Computed values

At the r²SCAN+rVV10 level, the reaction SiH2Cl* → SiHCl* + H* (decomposition of an adsorbed fragment; the group's H moves to a surface Si atom that is three or more bonds from its site, and its Si atom bonds to a surface Si atom that is two bonds from its site) at the two atoms of one dimer (Si-SiH2Cl and Si-Cl) on otherwise clean Si(001)-2×1 with an in-plane strain of −1.5% (2.29 nm² cell) shows a zero-point correction to the activation barrier of -0.03 eV and a zero-point correction to the reaction energy of 0.01 eV.
According to r²SCAN+rVV10, the reaction O-Hf(MeCp)2(OMe)* + H2O → O-Hf(MeCp)2(OH)* + MeOH (co-reactant's ligand exchange; following O-H* + Hf(MeCp)2Me(OMe) → O-Hf(MeCp)2(OMe)* + CH4; the grafted Hf is bonded to one O of the surface) on α-cristobalite SiO2(101) with 4.9 single Si-OH groups per nm² (1.63 nm² cell) has a zero-point correction to the activation barrier (from the adsorbed state) of -0.08 eV, a zero-point correction to the transition-state energy (relative to the separated reactants) of 0.04 eV, a zero-point correction to the adsorption energy before reaction of 0.12 eV and a zero-point correction to the reaction energy (from the separated reactants to the separated products) of 0.06 eV.